formula & system & method & remark & charge state stable throughout the band gap of Si$_{0.25}$Ge$_{0.75}$ [e] \\
\hline
regular Si-Si bond with added NH near the interface of SiO2 on relaxed Si0.25Ge0.75(001) & 0.7 Å into the Si0.25Ge0.75 from interface 2 & HISS & one site in one model; shallow levels aren't counted; a lower structure may be missing & 0.00 \\